3R-TaS2 (R3m) | SCAN | computed band gap 0.0 eV
Ca4Mg3Cd (Im-3m) | PET-OMat-S (machine-learned potential) | Poisson's ratio (Hill average) 0.269 | longitudinal speed of sound in a polycrystal 4.279 km/s | transverse speed of sound in a polycrystal 2.405 km/s | elastic Debye temperature 255.1 K